ωB97M-V//ωB97X-D3(BJ) gives gaseous AlMe2(OH2) (name: aquadimethylaluminium) a root-mean-square (RMS) radius of the attached electron's orbital in the fragmented anion of 2.2 Å.